Computed values

Calculations on tetragonal CsKSe (No. 129) with r²SCAN yield an E<sub>form</sub> of -1.3 eV/atom. Calculations on B-type O<sub>3</sub>Sc<sub>2</sub> (No. 12) (-0.75% strain applied along the [001] axis) with HSE yield a computed bandgap energy of 5.2 eV. In experiments on unstrained O3Sc2 (Ia-3), the band gap is 5.7 eV. With LDA, we obtain for trigonal HfS<sub>4</sub>Se<sub>6</sub>Ti<sub>4</sub> (No. 156) (-3.6% strain along the [1-100] axis, no transverse cell relaxation) a D(E) averaged from about 0.4 eV below to about 0.4 eV above E<sub>F</sub> of 0.348 states/eV per atom. Calculations on tetragonal Ba<sub>2</sub>BiK<sub>2</sub>Sb (No. 115) ((100) plane strained biaxially by -2.25%) with GGA-PBEsol yield a wavenumber of the lowest-lying optical phonon at the Brillouin zone centre (negative if imaginary) of 28.42 cm-1. Calculations on TiMoCSi (Pmm2) with vdW-DF2 yield a cell volume per atom of 14 Å³ per atom. With MACE-MPA-0 (machine-learned potential), we obtain for orthorhombic AlRhTa (No. 74) a wavenumber of the lowest-lying optical phonon at the Brillouin zone centre (negative if imaginary) of 57.89 cm-1. With HSE, we obtain for monoclinic Cd<sub>2</sub>MgTe<sub>3</sub> (No. 9) a computed bandgap energy of 2.2 eV. Calculations on trigonal Cd<sub>2</sub>HgTe<sub>6</sub>Zn<sub>3</sub> (No. 156) with optB86b-vdW yield a cell volume per atom of 32 Å³ per atom. Calculations on NiO2F2 (P-1) (+2.4% uniaxial strain along [010]) with r2SCAN+rVV10 yield a computed minimum direct band gap of 1.025 eV. Calculations on tetragonal MgSe<sub>4</sub>Sn<sub>2</sub>Zn (No. 111) with GGA-PBEsol yield a cell volume per atom of 30 Å³ per atom. With BEEF-vdW, we obtain for KVCl6 (R-3) a cell volume per atom of 28 Å³ per atom. Calculations on monoclinic AlB<sub>2</sub>GaP<sub>4</sub> (No. 6) ((100) plane strained biaxially by -0.8%) with PBE0 yield a computed minimum direct band gap of 1.880 eV, a strain energy of 1.826 meV/atom and a mean in-plane stress σ<sub>∥</sub> (positive = tensile) of -2.339 GPa. Calculations on trigonal KRhS<sub>2</sub> (No. 164) with GGA-PBEsol yield an elastic tensor component C<sub>13</sub> of 39.41 GPa, an elastic tensor component C<sub>33</sub> of 111.0 GPa, an elastic tensor component C<sub>44</sub> of 31.45 GPa, a Poisson's ratio (Hill) of 0.278, a longitudinal acoustic velocity (polycrystalline average) of 5.310 km/s and an aggregate shear-wave velocity V<sub>S</sub> of 2.945 km/s. Calculations on orthorhombic CdMg<sub>3</sub>O<sub>4</sub> (No. 65) with SCAN0 yield a computed minimum direct band gap of 5.384 eV. With TASK, we obtain for monoclinic Na<sub>2</sub>SSe<sub>3</sub>SnZn (No. 8) an effective mass of electrons of 0.36 m₀. Calculations on monoclinic CaCl<sub>2</sub>N<sub>2</sub> (No. 12) with r2SCAN+rVV10 yield a cell volume per atom of 25 Å³ per atom. Calculations on Rh3PtAl4 (Pmmm) with LDA yield a cell volume per atom of 13 Å³ per atom. With GGA-PBEsol, we obtain for ZrAl2 (P6/mmm) a cell volume per atom of 18 Å³ per atom. With MACE-MPA-0 (machine-learned potential), we obtain for rhombohedral Al<sub>3</sub>Sr<sub>2</sub>Zn (No. 166) (remark: without LO-TO splitting) a highest Γ-point phonon frequency of 221 cm-1. With LDA, we obtain for tetragonal GaIr<sub>2</sub>SiSr<sub>2</sub> (No. 99) a D(E) averaged from about 0.4 eV below to about 0.4 eV above E<sub>F</sub> of 0.476 states/eV per atom. With GGA-PBEsol, we obtain for Zr4Ta3TiGe4 (I-42m) (remark: without LO-TO splitting) a highest Γ-point phonon frequency of 307 cm-1. Calculations on rhombohedral Ag<sub>2</sub>CaCl<sub>6</sub>Sn (No. 146) with HSE yield an effective mass of electrons of 2.65 m₀. Calculations on tetragonal GaHf<sub>2</sub>Pt<sub>2</sub>Sb (No. 122) with GGA-PBEsol (remark: doubtful) yield a mean clamped-ion dielectric constant of 16.95, an isotropic average of the lattice thermal conductivity tensor at 300 K of 11.97 W m-1 K-1, a phonon thermal conductivity perpendicular to the c-axis at 300 K of 12.18 W m-1 K-1, a c-axis component of the lattice thermal conductivity tensor at 300 K of 11.56 W m-1 K-1, a lattice thermal conductivity (κ<sub>xx</sub> + κ<sub>yy</sub> + κ<sub>zz</sub>)/3 at 300 K with one isotope per element of 12.07 W m-1 K-1 and a polarization-averaged long-wavelength refractive index of 4.117. With r²SCAN, we obtain for monoclinic As<sub>3</sub>CdGeIn<sub>2</sub>Sb (No. 8) (-1.5% strain applied along the [010] axis) a wavenumber of the lowest-lying optical phonon at the Brillouin zone centre (negative if imaginary) of 45.13 cm-1. Calculations on monoclinic As<sub>3</sub>La<sub>6</sub>P (No. 8) (+1.5% strain applied along the [100] axis) with HSE yield a computed bandgap energy of 0.0 eV. With HISS, we obtain for GeSi2C3 (P3m1) (on the lattice of TiSi2C3) a computed bandgap energy of 2.9 eV. Calculations on InGa2Al2P5 (I-4m2) with M08-SO yield a computed minimum direct band gap of 3.948 eV. Calculations on YLaIrZn (F-43m) with GGA-PBEsol yield an E<sub>form</sub> of -0.5 eV/atom. With LDA, we obtain for RuNi2Al3 (P4/mmm) a cell volume per atom of 12 Å³ per atom. With MACE-MPA-0 (machine-learned potential), we obtain for tetragonal Al<sub>3</sub>Rh<sub>4</sub>Ti (No. 139) (remark: without LO-TO splitting) a highest Γ-point phonon frequency of 347 cm-1. Calculations on Ba2AlNbO6 (Fm-3m) with GGA-PBEsol yield an E<sub>form</sub> of -3.1 eV/atom. Calculations on triclinic O<sub>2</sub>Y (No. 2) with HSEsol yield a computed bandgap energy of 0.0 eV.